Simulation summary

PBEsol (partly with r²SCAN force constants) + T-matrix and Boltzmann transport run on alpha-gallium oxide, Ga-site C, defect charge +1, C in a relaxed off-site position, scattering by free carriers excluded, 1e20 defects per cm³ (remark: the same calculation in r2SCAN missed its lab check on dopants that give free carriers; the defect's scattering is probably a little low) finished: κ_lat perpendicular to c at 300 K = 12.1 W/m·K, lattice thermal conductivity along the c axis at 300 K = 12.6 W/m·K
harmonic transition-state theory on optB88-vdW//rev-vdW-DF2 run on the reaction SiIOC(CH3)(CHC(CH3)(O))* → acac* + SiI* on Si-terminated MnP-type RhSi(011) (axes b < a < c), acac: acetylacetonate (remark: the same calculation in rev-vdW-DF2 missed its lab check on barriers) finished: log₁₀ of the forward rate constant kf (s⁻¹) at 200 °C = 0.1, log₁₀ of the forward rate constant kf (s⁻¹) at 300 °C = 2.7, log₁₀ of the forward rate constant kf (s⁻¹) at 400 °C = 4.4, log10 of the reverse reaction rate per site in s⁻¹ at unit coverages and 300 °C = 12.0
PBE0-D4//rev-vdW-DF2 run on solid Pb(C6H12NS2)2 (C6H12NS2 has SMILES CCN(C(=S)[S-])C(C)C), molecular solid, C2/c, 2 f.u. per primitive cell (remark: the same calculation in rev-vdW-DF2 missed its lab check on differences between like compounds) finished: ΔE_sub (static, no vibrations) = 161.6 kJ mol⁻¹, enthalpy of sublimation at 298 K, estimated as the static sublimation energy minus 2RT = 156.7 kJ mol⁻¹, DFT-D4 dispersion term in the electronic sublimation energy = 158.0 kJ mol⁻¹
ωB97M-V/SMD//B3LYP-D4 with 12 explicit outer waters run on anation of [InF2(H2O)4]⁺ by F⁻ to yield [InF3(H2O)3] and H2O in aqueous medium (remark: this method missed its lab check; the method's mean absolute error on like measurements is 1.8 log units) finished: lg K for complex formation at 25 °C = 2.7, ΔrG° at 25 °C = -15.3 kJ mol⁻¹
PBEsol run on Σ3 (112)[1-10] symmetric tilt grain boundary in rock-salt TiC (remark: not checked against measurements) finished: EGB = 1.749 J m-2
PBEsol ΔSCF on r²SCAN geometries run on MIM structure with a monoclinic HfO2(010) dielectric, TiN(001) electrodes and 3.7 × 10¹⁴ cm⁻² of excess O, O atom (bonded to 3 Hf at 2.07 to 2.27 Å; 2.3 Å from the defect's centre; 4.7 Å into the monoclinic HfO2(010) from the electrode's outer plane) at an O vacancy (4.3 Å into the monoclinic HfO2(010) from the electrode's outer plane) in a stack (remark: atoms' shifts narrowly missed their lab check; one small model of the interface; includes a wider rearrangement of the stack; the oxide's binding energies are probably too high) finished: O 1s core-electron binding energy (CEBE) from the Fermi level, with one-line calibration to experiment = 530.94 eV
ωB97M-V/SMD//B3LYP-D4 with no outer waters run on [Hf(H2NSO3)(OH)3(H2O)2] in aqueous solution, distorted octahedral, singlet, ligand bound by 1 sulfuryl O; ligand, in any protonation state: sulfamate finished: Wiberg bond order from Hf to the ligand's sulfuryl O = 0.40, smallest WBI between Hf and coordinated OH⁻ = 0.85, highest Wiberg bond index (WBI) between Hf and a hydroxide ligand = 0.88, smallest WBI between Hf and a coordinated water molecule = 0.31, largest Hf–water Wiberg bond order = 0.32
G0W0 from r²SCAN + r²SCAN relaxation energies run on rhombohedral yttrium oxyfluoride [No. 166], O-site Si (remark: the host's gap may be too narrow; not converged with the cell's size; not checked against measurements) finished: E(2+/+) - E_VBM = 4.77 eV
ωB97M(2) with measured sublimation enthalpies run on reaction Ru(cymene)(chd)(g) + 43 O3(g) → Ru(s) + 16 CO2(g) + 43 O2(g) + 11 H2O(g), chd: 1,3-cyclohexadiene, cymene: p-cymene (remark: the same calculation in ωB97M-V missed its lab check) finished: enthalpy of reaction at 298 K = -171.65 eV
HSE06 run on m-hafnium oxide, Hf-site W, lowest-energy configuration for each charge state (remark: not checked against measurements) finished: V_rel (q = +1, EF = VBM) = -4.5 Å^3, V_rel (q = +1, EF = CBM) = -4.4 Å^3
transition-state theory with Eckart tunneling on PBE0-D3(BJ)//ωB97X-D3(BJ) run on SiH(CH3)3 + Si2H6 → CH3Si(CH3)2SiH3 + SiH4 (silylation, gas phase) (remark: not checked against measurements) finished: log₁₀ of the rate coefficient in cm³ molecule⁻¹ s⁻¹ at 100 °C in the high-pressure limit = -49.2, log₁₀ of the rate coefficient in cm³ molecule⁻¹ s⁻¹ at 200 °C in the high-pressure limit = -41.9, log₁₀ of the rate coefficient in cm³ molecule⁻¹ s⁻¹ at 300 °C in the high-pressure limit = -37.1, log₁₀ of the rate coefficient in cm³ molecule⁻¹ s⁻¹ at 400 °C in the high-pressure limit = -33.7
r²SCAN+rVV10 run on wurtzite Al0.75Sc0.25N with B on 4.17% of the cation sites, stress-free, one quasi-random Al34Sc12B2N48 cell finished: static k value perpendicular to the c-axis at fixed strain = 9.49, static dielectric constant parallel to c at constant strain, ε∥^S = 12.73
RPBE//r²SCAN+rVV10 run on LiF bulk [Fm-3m], etch reaction LiF(s) + Hacac(g) → Li(acac)(g) + HF(g) (remark: only r2SCAN+rVV10 has a lab check's verdict) finished: overall reaction energy, normalized per atom removed = 1.68 eV
LDA run on polar orthorhombic (Pca21) HfO2 with Al on 12.5% of the cation sites, Ti on 6.25% of the cation sites and compensating vacancies on 3.12% of the O sites, stress-free, one quasi-random Hf26Al4Ti2O62 cell, uniform polarization reversal through the tetragonal structure (remark: the same calculation in r2SCAN+rVV10 missed its lab check; the polar phase is strongly distorted; includes an atom's hop to another site; the tetragonal structure is distorted; real films switch at far lower fields) finished: forward intrinsic coercive field (maximum-slope estimate from the switching path) = 20.6 MV/cm, backward intrinsic coercive field (maximum-slope estimate from the switching path) = 11.0 MV/cm
PBE0-D3(BJ) run on gaseous MoCl5(OEt) finished: shortest Mo-Cl distance, centre to ligand = 2.282 angstrom, longest Mo-Cl bond length, centre to ligand = 2.324 angstrom, distance from the central Mo to the ligand O atom = 1.800 angstrom, intrinsic atomic orbital charge on the central Mo = 1.39 e, Bader partial charge on the Mo centre = 2.44 e
PBEsol on r²SCAN geometries run on monoclinic HfO2(001) slab confined between the (001) faces of two TaC electrodes, model's 23 Ta atoms bonded to five C and one O in the electrode in a stack (remark: atoms' shifts narrowly missed their lab check; one small model of the interface) finished: mean initial-state Ta 4f binding energy shift relative to the electrode-interior average = 0.06 eV, minimum initial-state ΔEB(Ta 4f) relative to the mean EB inside the electrode = -0.06 eV, highest Ta 4f binding energy shift in the initial-state approximation, relative to the average binding energy in the electrode interior = 0.18 eV
RPBE//r²SCAN+rVV10 run on clean Si(001)-2x1 surface whose first and second atomic layers are Ge, neutral Sb atom on Si's site, 2.36 nm² simulation cell (remark: r2SCAN+rVV10 missed its lab check; includes a rearrangement of the surface; may include the trapping of the dopant's carrier) finished: segregation energy to the 3rd atomic layer from the 9th, under a dimer row (negative = energetically favored) = -0.51 eV
r²SCAN+rVV10 with HSE06 band edges run on 2H-molybdenum disulfide [No. 194], interstitial Al atom (remark: a lower state may be missing) finished: 0–0 transition energy for electron capture starting from charge state +2 = 1.01 eV, reorganization energy for electron capture by the q = +2 defect = 0.03 eV, PL FWHM (300 K, electron capture, initial charge +2) = 0.09 eV
r2SCAN run on a-InGaZnO4, Ga atom (bonded to 4 O; 3.47 Å from the defect) at an O vacancy (charge 0; the missing O was bonded to 2 In and 1 Ga; nearest metals In at 1.9 Å, In at 1.9 Å, Ga at 3.0 Å, In at 3.1 Å and Ga at 3.5 Å) (remark: not checked against measurements; a learned potential made the glass; with the core hole its sign may differ) finished: ΔEB(Ga 1s, initial state) with respect to the pristine-film Ga average = 0.07 eV, initial-state Ga 1s core-level binding energy shift relative to the same atom in the defect-free structure = 0.10 eV
harmonic transition-state theory on rev-vdW-DF2 run on surface step cyclo[CH(SiCl2)CHCHCHCH]* → cyclo[CH(SiCl)CHCHCHCH]* + Cl* on the Ni-terminated δ-Ni2Si(100) surface, axes b < a < c (remark: this method missed its lab check on barriers) finished: log₁₀ of the forward rate constant kf (s⁻¹) at 200 °C = 9.8, log₁₀ of the forward rate constant kf (s⁻¹) at 300 °C = 10.3, log₁₀ of the forward rate constant kf (s⁻¹) at 400 °C = 10.6, log10 of the reverse reaction rate per site in s⁻¹ at unit coverages and 300 °C = 9.5
r2SCAN run on wurtzite ZnO with Ca on 25% of the cation sites, stress-free, one quasi-random Zn36Ca12O48 cell, lowest unconstrained path found for polarization reversal in 48 formula units (remark: not checked against measurements) finished: ferroelectric switching barrier = 42.8 meV per formula unit
RPBE run on missing-atom defect in the (111) surface of a bcc W crystal, larger supercell (135 sites), unreconstructed surface (remark: not checked against measurements; this ideal face wouldn't be stable in equilibrium) finished: bulk-referenced formation energy = 0.64 eV
r²SCAN+rVV10//rev-vdW-DF2 run on the reaction Mo(C6H6)(NH2)* → Mo(NH2)* + C6H6* on Mo/N-terminated β-Mo2N(001) (remark: this method puts whole depositions too far uphill) finished: reaction energy with each species adsorbed separately = -0.43 eV
r2SCAN run on B-substituted SiGe (F-43m, 3.12% B occupancy on the Si site, 7.3×10²⁰ cm⁻³), ordered alloy phase, periodic dopants in the neutral charge state, undoped r2SCAN lattice vectors, spin-orbit effects omitted (remark: not checked against measurements) finished: energy of the L valley above the CBM (undoped) = 0.421 eV, doping-induced shift of the L valley relative to the conduction band edge = -0.027 eV
PBEsol + defect scattering theory run on VSi2 (vanadium disilicide) [No. 180], vanadium-site Ge (remark: not checked against measurements; only the initial slope, as a whole at.% may add far less) finished: orientationally averaged specific residual resistivity (dilute limit) = 65.2 μΩ cm per at.%
r²SCAN+rVV10 run on layered hexagonal (held flat) ZnO with Na on 16.7% of the cation sites and Al on 16.7% of the cation sites, stress-free, one quasi-random Zn32Na8Al8O48 cell finished: mean Zn charge state from Bader partitioning, positive for electron loss = 1.30 e, mean Na charge state from Bader partitioning, positive for electron loss = 0.85 e, mean Al charge state from Bader partitioning, positive for electron loss = 2.57 e, mean O charge state from Bader partitioning, positive for electron loss = -1.44 e
LDA run on polar orthorhombic (Pca21) Hf0.5Zr0.5O2 with In on 12.5% of the cation sites and compensating vacancies on 3.12% of the O sites, stress-free, one quasi-random Hf14Zr14In4O62 cell (remark: not checked against measurements) finished: a = 5.164 angstrom, cell length b = 5.024 angstrom, unit-cell edge c = 5.051 angstrom
HSE06 run on cubic yttrium oxide, interstitial H atom, charge 0, spin 1/2, about C3 symmetry, nucleus: Y with 6 O at 2.26 to 2.33 Å and 1 H at 2.44 Å, 2.44 Å from the atom with the most spin, mean of 4 alike (remark: this charge is never the stable one; the isotropic part lacks core polarization) finished: ⁸⁹Y hyperfine A-tensor eigenvalue of smallest magnitude = 7.22 MHz, yttrium-89 principal hyperfine coupling of intermediate magnitude = 8.14 MHz, largest-magnitude principal value of the ⁸⁹Y hyperfine tensor = 8.21 MHz
transition-state theory on optB88-vdW//r²SCAN+rVV10 run on a-SiO2 with a surface OH coverage of 4.1 per nm², reaction [C2H3O2]* + Hf(OtBu)4 → OtBu* + [C2H3O2]Hf(OtBu)3 (Hf(OtBu)4 = tetrakis(tert-butoxo)hafnium) at a full inhibitor layer of acetic acid (bound by AcOH + OH* → C2H3O2* + H2O; 3.4 per nm²), less one molecule per cell,, 1.45 nm² supercell, gas pressure 10 Pa (remark: not checked against measurements; one patch of a glass that a learned potential made; the slab has a lower form; with estimated vibrations) finished: log10 of the rate constant from the adsorbed state in s⁻¹ at 250 °C = 4.5
r²SCAN+rVV10 with PBEsol's Born charges and ε∞ run on rutile polymorph of TiO2, single-domain (111) film, -0.5% epitaxial strain, C2/m phase, parent rutile axes a ≤ b, T = 0 K, fixed strain (remark: this method missed its lab check; undoped rutile TiO2 comes out much too soft) finished: effective dielectric constant perpendicular to the film plane over a ±1 MV/cm field range = 250, change in out-of-plane polarization from 0 to 1 MV/cm = 22.02 μC/cm2, dielectric energy storage density under a field of 1 MV/cm perpendicular to the film = 9.45 J/cm³
r²SCAN on r²SCAN+rVV10 geometries run on a free-standing (101) film of 6 cation layers cut from tetragonal (P42/nmc) Hf0.5Zr0.5O2, indexed on a 3.6 × 3.6 × 5.2 Å cell, Hf and Zr in alternate planes, bare, doped with 2 La for Hf and 1 O vacancy per 45 Å² cell, dopants in the outermost cation layer (remark: the same calculation in r2SCAN+rVV10 missed its lab check; the doped film is only metastable; includes the doped film's leaving its phase with the dopants in the middle) finished: relative energy of La at this site vs. the film center (negative if more stable here) = -0.671 eV per La
harmonic transition-state theory on rev-vdW-DF2 run on *SiHOH → *OH + *SiH on the Si-terminated (112) facet of tetragonal-phase MoSi2 (remark: this method missed its lab check on barriers; the surface itself rearranges) finished: log10 of the reverse reaction rate per site in s⁻¹ at unit coverages and 300 °C = 6.3